Calculated properties

[PBEsol] monoclinic HgSn2Pb3Te6 (C2/m): Te-site bond length averaged over the 6 nearest neighbours = 3.159 Å
[r2SCAN] HfSi4C4Sn (Cm), -3% biaxial strain in the (001) plane: theoretical Eg = 0.00 eV
[PET-OMAD-S (machine-learned potential)] orthorhombic Al2B4N3As3 (Amm2) (remark: doubtful: it includes the strain energy of another functional's geometry): enthalpy of formation = -0.12 eV/atom
[HSE06] BaLuCuFeO5 (P4mm), +1.5% uniaxial strain along [110] (remark: not the ground state): theoretical Eg = 0.00 eV
[HSEsol] tetragonal Al5Cu3NiRh (P4mm), -1% (100) biaxial strain: theoretical Eg = 0.00 eV
[r2SCAN] CdZnGeSe4 (I-4), -1.5% biaxial strain in the (001) plane: strain energy per atom = 2.977 meV per atom, average in-plane normal stress (+ tensile, − compressive) = -1.255 GPa
[HSE06] MgCrMn2B4 (Pmmm): electronic density of states near the Fermi level (within about 0.2 eV) = 0.181 states/eV per atom, isotropic shear modulus μ (Hill approximation) = 162.3 GPa, VRH Young's modulus = 386.9 GPa, Hill-averaged Poisson ratio = 0.192, longitudinal sound speed in the polycrystalline material = 8.879 km s⁻¹, polycrystalline transverse sound velocity = 5.480 km s⁻¹
[r2SCAN] tetragonal Ag3Co4 (I4/mmm) (remark: doubtful: it relaxed to a cell whose proportions differ from the given one's by over 8%): enthalpy of formation = 0.24 eV/atom
[r2SCAN] TiNb2AlC2 (P63/mmc), on the lattice of TiMo2AlC2: compression modulus = 278 GPa
[LDA] tetragonal Al2PtFe (P4/mmm): atomic volume = 12.5 Å3/atom
[PET-MAD-S 1.6 (machine-learned potential)] orthorhombic Sn2PdAu4Ag (Pmm2): lowest zone-centre optic mode frequency (negative when imaginary) = 40.57 cm-1
[r2SCAN] V4RhPt (F-43m), +3.6% biaxial strain in the (001) plane: D_calc = 10.07 g/cm3, average distance from each atom to its closest neighbor = 2.528 Å, shortest Rh–neighbor distance in the first coordination shell = 2.762 Å, d_max from Rh to its first coordination shell = 2.998 Å, lattice strain Δd/d0 of the (001) planes = -3.875 %
[PBEsol] Cu3CS4 (I-42m), -0.5% uniaxial strain along [001]: strain energy per atom = 0.071 meV per atom, longitudinal stress in uniaxial tension (+) or compression (−) = -0.368 GPa
[r2SCAN] orthorhombic Ga6AsP5 (C222), uniaxial [010] strain of +1.6%: lattice parameter along the a axis = 5.459 Å, lattice parameter b = 16.71 Å, length of lattice vector c = 5.460 Å, D_calc = 4.322 g/cm3, average distance from each atom to its closest neighbor = 2.373 Å, shortest Ga–neighbor distance in the first coordination shell = 2.366 Å
[vdW-DF-C09] CsTaCl6 (C2/m) (remark: doubtful: it relaxed to a cell whose proportions differ from the given one's by over 8%): electron effective mass = 1.20 m_0
[r2SCAN] orthorhombic Au3Ag2Pd4 (Immm): electronic density of states near the Fermi level (within about 0.2 eV) = 0.478 states/eV per atom
[PBEsol] cubic HfAg2TeO6 (Fm-3m): electron effective mass = 0.29 m_0
[r2SCAN+D3(BJ)] rhombohedral W4VS9Te (R3m): net magnetic moment μ = 0.06 μB per atom
[r2SCAN] trigonal CuMnLi14O9 (P3), +2% (0001) biaxial strain (remark: doubtful: the cells may be in different spin or electronic states, so their differences needn't come from the stated change): net magnetic moment μ = 0.22 μB per atom
[HSE06+D3(BJ)] monoclinic Zr2HfS3Se3 (Cm): theoretical direct gap Eg,dir = 1.628 eV
[BEEF-vdW] HfTi2Cr2N5 (R-3m) (remark: not the ground state): theoretical Eg = 0.00 eV
[HSE06] cubic ScCa2AsO6 (Fm-3m): atomic volume = 11.4 Å3/atom
[EAM (force field)] orthorhombic NiPt4Co5 (Pmmm): isotropic shear modulus μ (Hill approximation) = 59.85 GPa, VRH Young's modulus = 164.1 GPa, Hill-averaged Poisson ratio = 0.371, longitudinal sound speed in the polycrystalline material = 4.396 km s⁻¹, polycrystalline transverse sound velocity = 1.991 km s⁻¹, Debye temperature from elastic wave velocities = 288.2 K
[r2SCAN+D3(BJ)] monoclinic Mo3SSe5 (Cm), -1.5% (001) biaxial strain: atomic volume = 19.5 Å3/atom
[vdW-DF-cx] orthorhombic CoMoNbTi (Imm2): electronic density of states near the Fermi level (within about 0.2 eV) = 1.181 states/eV per atom, average Fermi velocity = 2.786 10⁵ m/s
[HSE06] rhombohedral ULi6O6 (R-3m), +3% (0001) biaxial strain: theoretical direct gap Eg,dir = 4.034 eV
[r2SCAN] orthorhombic NaSbO3 (Cmcm): electron effective mass = 0.44 m_0
[PBEsol] stannite SnCdCu2Te4, uniaxial [100] strain of +3%: theoretical Eg = 0.00 eV
[HSEsol] orthorhombic MgSrS2 (Pmmn): theoretical Eg = 3.23 eV
[r2SCAN] orthorhombic BaGe6 (Cmcm): electronic density of states near the Fermi level (within about 0.4 eV) = 0.246 states/eV per atom
[r2SCAN] rhombohedral GeSi8C (R3m): electronic density of states near the Fermi level (within about 0.2 eV) = 0.041 states/eV per atom
[PET-MAD-S 1.6 (machine-learned potential)] tetragonal InCuAg (I4/mmm): enthalpy of formation = 0.07 eV/atom